The (010) surface of LiLa2ReO6 [P21/c] (5.7 Å film) was studied in r²SCAN, where its VBM depth below vacuum equals 4.92 eV. Within LDA, the (100) surface plane of Cs2TiClBr5 [I4mm, tetragonal] (t_film = 14.9 Å) is found to have a VBM depth below vacuum of 6.60 eV. Within SOGGA, the (100) surface plane of Na2TlPS4 [I-42m, tetragonal] (t_film = 10.6 Å) is found to have a VBM depth below vacuum of 5.47 eV. The (100) surface plane of ordered Cd0.2Zn0.8S0.6Se0.4 [I-4m2, tetragonal] (t_film = 5.9 Å) was studied in r²SCAN, where its VBM depth below vacuum equals 5.69 eV. A sheet of InGaS2Se [Cmc21] (3 layers) was studied in LDA (remark: doubtful: the cell may not be fully relaxed), where its VBM depth below vacuum equals 6.52 eV. The (010) surface of In2AlNP2 [Imm2] (5.9 Å film) was studied in r2SCAN+D3(BJ), where its VBM depth below vacuum equals 4.43 eV. Within GGA-PBEsol, the (010) surface of Cd4HgTe5 [Cm] (4.6 Å film) is found to have a VBM depth below vacuum of 5.30 eV. The (110) surface of Cs2KInCl6 [Fm-3m] (15.4 Å film) was studied in optB86b-vdW, where its VBM depth below vacuum equals 6.65 eV. A 2D form of AgGaP2S6 [C2, monoclinic] (1-layer slab) was studied in r²SCAN, where its VBM depth below vacuum equals 6.05 eV. Within LDA, a sheet of CdAt2 [P-3m1] (2 layers) is found to have a VBM depth below vacuum of 6.07 eV. Within GGA-PBEsol, the (10-10) surface plane of Pb3Sn3S2Se4 [P-3m1, trigonal] (t_film = 10.9 Å) is found to have a VBM depth below vacuum of 4.61 eV. The (100) surface plane of Ca4FeO5 [I4/m, tetragonal] (t_film = 3.7 Å) was studied in HSE, where its VBM depth below vacuum equals 3.97 eV. Within HSE, the (11-20) surface plane of ordered In0.2Ga0.8P0.2As0.8 [R3m, rhombohedral] (t_film = 4.0 Å) is found to have a VBM depth below vacuum of 5.72 eV. Within MS0, the (11-20) surface plane of MgBiO3 [R-3, rhombohedral] (t_film = 11.1 Å) is found to have a VBM depth below vacuum of 5.97 eV. Within vdW-DF-cx, the (11-20) surface plane of ordered Cd0.4Zn0.6S0.4Te0.6 [R3m, rhombohedral] (t_film = 4.2 Å) is found to have a VBM depth below vacuum of 5.66 eV. A 2D form of WTe2 was studied in HISS+SOC, where its VBM depth below vacuum equals 4.66 eV. The (001) surface plane of LiGaSi2O6 [C2/c, monoclinic] (t_film = 7.4 Å) was studied in r²SCAN, where its VBM depth below vacuum equals 6.51 eV. The (100) surface plane of Cs2PbBr4 [C2/m, monoclinic] (t_film = 12.5 Å) was studied in r²SCAN, where its VBM depth below vacuum equals 5.60 eV. The (010) surface plane of TaNbO5 [P21/m, monoclinic] (t_film = 9.6 Å) was studied in vdW-DF-cx, where its VBM depth below vacuum equals 6.26 eV. Within vdW-DF3-opt1, the (110) surface plane of La2STe2 [Cmc21, orthorhombic] (t_film = 8.7 Å) is found to have a VBM depth below vacuum of 5.06 eV. The (11-20) surface of Sn3SeTe2 [P-3m1] (4.4 Å film) was studied in WC, where its VBM depth below vacuum equals 4.61 eV. The (010) surface plane of ordered In0.5Al0.5N [Pna21, orthorhombic] (t_film = 10.0 Å) was studied in HSE, where its VBM depth below vacuum equals 6.18 eV. The (100) surface plane of IrSbS [Pca21, orthorhombic] (t_film = 9.0 Å) was studied in r²SCAN, where its VBM depth below vacuum equals 4.97 eV. The (11-20) surface of Hg3Zn2Te5 [R3m] (9.0 Å film) was studied in LDA, where its VBM depth below vacuum equals 5.26 eV.